Calculations on an isolated W adatom on Cu(111) whose top layer contains Pd at a fraction of 1/4 with DFT-PBEsol (remark: not checked against measurements; the added element's arrangement is assumed) yield an Ed (hopping, easiest direction) of 0.176 eV.